r²SCAN+rVV10 run on wurtzite magnesium selenide (P6₃mc, #186) finished: density = 3.30 g/cm³, energy above competing phases = 14 meV/atom, cohesive energy = 3.71 eV/atom; vs experiment: MgSe (phase not stated): density 4.268 g/cm³, cohesive energy 662 kJ/mol, or 3.43 eV per atom (heats of formation)
r²SCAN+rVV10 run on KCu₂Sb₂ (I4/mmm, #139) finished: density = 5.88 g/cm³, cohesive energy = 3.13 eV/atom, states at Fermi level = 0.248 per eV per atom
r2SCAN run on K₂BaSiO₄ (Pmn2₁, #31) finished: density = 3.75 g/cm³, cohesive energy = 5.12 eV/atom
r²SCAN+D4 run on PtTe₂Cl₆ (P1̄, #2) finished: density = 4.24 g/cm³, energy above competing phases = 44 meV/atom
r2SCAN run on EuMg₂NbN₄ (Fmm2, #42) finished: density = 5.42 g/cm³, energy above competing phases = 101 meV/atom, cohesive energy = 5.00 eV/atom
PBE run on Li₁₅Ga₄ (R3̄m, #166) finished: density = 2.03 g/cm³, energy above competing phases = 5 meV/atom, cohesive energy = 2.02 eV/atom, states at Fermi level = 0.31 per eV per atom
r2SCAN run on Ba₂H₃PO₄(HPO₃)₂ (P1, #1) finished: density = 3.31 g/cm³, energy above competing phases = 27 meV/atom, cohesive energy = 4.84 eV/atom
r²SCAN+U run on Pb₆Fe₂O₉ (I4/mmm, #139) finished: density = 7.65 g/cm³